Computed values

When Rh2Pt [I4/mmm] is calculated with PBEsol, the C13 is 216.5 GPa, the C33 is 437.3 GPa, the C44 is 170.9 GPa, the polycrystalline Poisson's ratio ν (Hill average) is 0.286, the polycrystalline longitudinal sound velocity is 5.558 km/s and the transverse elastic wave velocity in the polycrystal is 3.043 km/s.
We ran MS-B86bl on a neutral tin monovacancy (V_Sn) in ordered Sn0.125Ge0.75Si0.125 [R3, #146] (simulation box of 32 atoms) and found that its density of electronic states g(E) within roughly 0.4 eV on either side of the Fermi level is 0.256 states/eV per atom.
When tin at the gallium position (Sn_Ga) (14-fold site) in CuGa2Rh4Y [P4/mmm, #123] (on 1 of 8 sublattice sites) is calculated with r2SCAN, the substitution energy is -0.12 eV.
We ran SOGGA on neutral interstitial hydrogen (H_i) in AsGa2In2P3 [R3m, #160] (simulation box of 48 atoms) (remark: doubtful: the moment doesn't fit the electron count, so bands are partly filled on this k-mesh) and found that its total spin magnetic moment of the cell is 0.500 μ_B and its maximum site-projected spin moment is 0.076 μ_B.
When Te3TiZr [P2_1/m, #11] is calculated with SCAN+rVV10, the density of electronic states g(E) within roughly 0.2 eV on either side of the Fermi level is 0.480 states/eV per atom.
We ran SG4 on chlorine at the tellurium position (Cl_Te) in PtTe [R-3m, #166] (on 1 of 14 sublattice sites) and found that its density of electronic states g(E) within roughly 0.4 eV on either side of the Fermi level is 0.441 states/eV per atom.
When the (11-20) surface of Zr3N2 [R3m] (4.8 Å film) is calculated with r2SCAN, the density of electronic states g(E) within roughly 0.2 eV on either side of the Fermi level is 0.777 states/eV per atom.
When AlPd2Sc4 [R-3m, #166] is calculated with r2SCAN, the calculated electronic band gap is 0.00 eV.